Calculated properties

With HSE06 hybrid DFT, we obtain for a Mg substitutional on Y (Mg_Y) in YSc2In3Se6 (C2/m) a (0/-) level relative to the valence band maximum of 0.00 eV and a (0/-) level's depth below the conduction band minimum of 0.73 eV. With r2SCAN meta-GGA, we obtain for the As–As complex (As_Ge–As_Ge) in alpha-germanium a (2+/+) level relative to the valence band maximum of 0.07 eV and a (+/0) level relative to the valence band maximum of 0.32 eV.